Calculated properties

TaBeB (P-6m2), (11-21) surface
functional: r2SCAN
work function φ: 4.38 eV

hexagonal MoCrC$_2$ (P$\bar{6}$m2)
functional: r2SCAN
formation enthalpy: 0.03 eV per atom